First-principles data

1. Ta-Mo compound TaMo4 in R-3m: hybrid DFT (HSE06) (remark: without LO-TO splitting) ω_max(Γ) 257 cm⁻¹
2. SrCa3S4 in P4/mmm, +1.5% uniaxial strain along [110], other dimensions held: vdW-DF2 (remark: without LO-TO splitting) ω_max(Γ) 278 cm⁻¹
3. Mg-W-Rh compound MgWRh2 in P4/mmm, under biaxial strain of +4.5% in the (100) plane, other dimensions fixed: PET-OMAD-S (machine-learned potential) (remark: without LO-TO splitting) ω_max(Γ) 218 cm⁻¹
4. Cu-Cd compound CuCd in Pnma: DFT (r2SCAN) (remark: without LO-TO splitting) ω_max(Γ) 185 cm⁻¹
5. TlCu3O2 (thallium copper oxide) in P2: PET-MAD-S 1.6 (machine-learned potential) (remark: without LO-TO splitting) ω_max(Γ) 725 cm⁻¹
6. Sn2PbSi5 (tin lead silicide) in P-42m, under uniaxial strain of -1.5% in the [001] direction: DFT (PBEsol) (remark: without LO-TO splitting) ω_max(Γ) 423 cm⁻¹
7. CrB4 (chromium boride) in Immm, under uniaxial strain of -0.8% in the [100] direction: MACE-MPA-0 (machine-learned potential) (remark: without LO-TO splitting) ω_max(Γ) 878 cm⁻¹
8. VPdGeSi in Pmn2_1: PET-OMat-S (machine-learned potential) (remark: without LO-TO splitting) ω_max(Γ) 366 cm⁻¹